Simulation summary

adsorbate-free (100) surface of Si0.5Ge0.5 with p(2×2)-ordered tilted dimers, surface Si atom (bonded to 3 Ge, and to N of the adsorbate; 0.4 Å below the adsorbate-free surface's top heavy atom) beside reacted Sn(NMe2)4 (split into C6H18N3Sn (on Ge and Si) and C2H6N (on Si)), coverage 0.82 per nm²; HSE06 ΔSCF on r2SCAN+rVV10 geometries (remark: its lab check passed, but had no case like this; one random arrangement of the alloy; other products may be lower); core-level Si 2p3/2 binding energy (from the vacuum level of the adsorbate-free surface, calibrated to one measured line): 104.75 eV; core-level Si 2p3/2 binding-energy shift (relative to the substrate's own line): 0.52 eV
fluorinated anatase TiO2(101), with 5.2 terminal F and 5.2 bridging F per nm², etch step *TiF + HCl(g) → *TiF-Cl + H (on 1 O), where Cl is shared with Ti (HCl splitting its H-Cl bond), at a site with one Ti that starts bonded to O at 1.86, O at 1.93, O at 1.93, O at 1.96, O at 2.00 and F at 1.98 Å, 1.16 nm² cell; HSE06-D3(BJ)//r2SCAN+rVV10 (remark: not checked against measurements); adsorption energy before reaction (negative if bound): -0.24 eV; reaction energy (from the separated reactants to the product): 1.18 eV
bare (001)-oriented monoclinic ZrO2 surface, etch step *Zr + *OH + HCl(g) → *Zr-Cl + H2O(g) (HCl turning OH into H2O; once the site has reacted with 1 HCl), 1.07 nm² cell; transition-state theory on HSE06-D3(BJ)//r2SCAN+rVV10 (remark: not checked against measurements; a lower path may exist; the reference surface relaxed to a lower form; the surface is metastable, as it has a lower form); log10 of the rate of crossing the barrier in s⁻¹ (from the gas at 1 Torr, per free site, 600 °C): 4.3
GaAl3P4 (P-43m), Rh on Ga's site, an ordered alloy; DD-RSH-CAM; emission width at 300 K (electron capture at charge 0): 0.31 eV
h-BN-like bulk AlN (layers kept flat) with 25 cat.% Y filling consecutive basal planes one at a time, stress-free, Al36Y12N48 cell; r2SCAN+rVV10; mean Bader charge of Y: 1.95 e; mean Bader charge of Al: 2.48 e; mean Bader charge of N: -2.35 e
rutile germanium(IV) oxide (P42/mnm, no. 136), substitutional palladium impurity at the germanium site; r2SCAN with HSE06 band edges; zero phonon line (hole capture at charge -1): 3.27 eV; relaxation energy (hole capture at charge -1): 0.91 eV; mean phonon energy (hole capture at charge -1): 88 meV; lower bound on the Huang Rhys factor (hole capture at charge -1): 10.3; classical barrier to nonradiative capture (hole capture at charge -1): 1.54 eV; emission width at 300 K (hole capture at charge -1): 0.69 eV
Ba-substituted Pbca Hf0.75Zr0.25O2 (antipolar orthorhombic), Ba/(all cations) = 3.12%, compensating O vacancy site fraction = 1.56%, stress-free, one quasi-random Hf23Zr8BaO63 cell; r2SCAN+rVV10 (remark: not checked against measurements); energy relative to the polar Pca21 phase: -20.2 meV per formula unit
aqueous [Cd(C2H3N3)2(H2O)4]²⁺, octahedral, singlet, ligand bound by 2 ring N, protonated at ring N ×2; ligand, in any protonation state: 1,2,4-triazole; ωB97M-V/SMD//B3LYP-D4 with no outer waters; HOMO energy: -10.567 eV; LUMO energy (may be a diffuse state): 0.416 eV; continuum solvation energy: -779.8 kJ/mol; dipole moment (about the center of mass): 6.95 D
reaction Pt(CH3)2(cod)* → Pt(cyclo[CH2CH2CHCHCH2CHCHCH])(CH3)2* + H* on Pt(111), cod: 1,5-cyclooctadiene; harmonic transition-state theory on r2SCAN+rVV10//rev-vdW-DF2 (remark: the same calculation in rev-vdW-DF2 missed its lab check on barriers; it probably has a faster way to split); log10 of the forward rate constant in s⁻¹ (200 °C): 9.7; log10 of the forward rate constant in s⁻¹ (300 °C): 10.4; log10 of the forward rate constant in s⁻¹ (400 °C): 11.0; log10 of the reaction probability per collision from the gas (300 °C): 0.0
the reaction cyclo[CCH2CH2CHCHCH2CH2CH]* → cyclo[CCH2CH2CHCHCH2CHCH]* + H* on Rh(100); r2SCAN+rVV10//rev-vdW-DF2 (remark: not checked against measurements); reaction energy (each species adsorbed separately): -0.67 eV
wolfram (Im-3m, no. 229), ordered Ru-for-W substitution (1 per 16 W sites), neutral W15Ru cell of symmetry Pm-3m, in tension along [100], other stresses relaxed; DFT-r2SCAN; distance between the W-W neighbours that the load stretches most (at 12.5% tensile strain): 3.604 Å; distance between the W-W neighbours that the load stretches most (at 13.4% tensile strain): 3.626 Å; distance between the W-W neighbours that the load stretches most (at 15% tensile strain): 3.661 Å; distance between the W-W neighbours that the load stretches most (at 17.5% tensile strain): 3.698 Å
aqueous cleavage of the Si-N bond of Si(OPO(OH)2)(OH)2-NHSiH3 (a cluster model of nitride in phosphoric acid) by HF2⁻ with NH4⁺, 3 further explicit waters, etchant at 1 mol/L, its parts already together, associative path; ωB97M-V/SMD//B3LYP-D4 (remark: this method missed its lab check; ωB97M-V's Si-N barriers are far below those from measured etch rates); gas-phase electronic part of the Gibbs energy barrier at 25 °C: -83.6 kJ/mol; continuum solvation part of the Gibbs energy barrier at 25 °C: 18.4 kJ/mol; zero-point part of the Gibbs energy barrier at 25 °C: 20.8 kJ/mol; thermal enthalpy part of the Gibbs energy barrier at 25 °C: -7.7 kJ/mol; entropic (-TΔS) part of the Gibbs energy barrier at 25 °C: 71.6 kJ/mol
amorphous In-Ga-Zn oxide (In:Ga:Zn = 3:2:1), O atom (bonded to 3 In; 3.05 Å from the defect) at interstitial H (charge -1; as a hydroxyl; nearest metals Ga at 2.6 Å, In at 2.7 Å, In at 2.8 Å, In at 3.0 Å and In at 3.4 Å); LAK on r2SCAN geometries (remark: such values missed their lab check; a learned potential made the glass; it may ionize in a larger cell; metals trap two of the electrons, and in HSE06 such forms are almost never as stable as charge +1); quadrupole coupling C_Q of ¹⁷O: 5.11 MHz
aluminium nitride, substitutional antimony impurity at the nitrogen site, net spin 3 μB at charge +3 and 2 μB at charge +2; DD-r2SCAN (remark: the spin is unsure); mass-weighted displacement ΔQ between the charge states (+3/+2): 1.54 amu^½ Å; largest displacement of an atom between the charge states (+3/+2): 0.10 Å
CHCHCH(a) → CHCHC(a) + H(a) on the Al-terminated (100) face of NiAl; rev-vdW-DF2; C-H distance in the transition state (breaking bond): 1.82 Å; magnitude of the transition state's imaginary frequency (rigid slab): 1243 cm-1; net Bader charge on the adsorbate in the transition state: -2.81 e; zero-point correction to the forward barrier: -0.22 eV
Ni(111) (clean surface), ordered monolayer of the carboxylic acid C12H25NO2 (R-COOH → RCOO* + ½ H2, R = 11-aminoundecyl), 5.5 molecules per nm², 2 per cell; r2SCAN+rVV10 on rev-vdW-DF2 geometries (remark: not checked against measurements); reaction energy per molecule (from the uncoated surface and the gas, negative if favourable): -2.15 eV; work function of the uncoated surface: 5.02 eV